DFT results

Compound & Symmetry & Case & Functional & Density of states within about 0.2 eV of the Fermi level [states/eV per atom] & Spin polarisation near the Fermi level [%] & Largest spin moment on one atom [μB] \\
\hline
MgNi5 intermetallic & No. 65 & (100) face, 10.7 Å slab & r2SCAN+rVV10 & 0.981 & -69.69 & 0.850 \\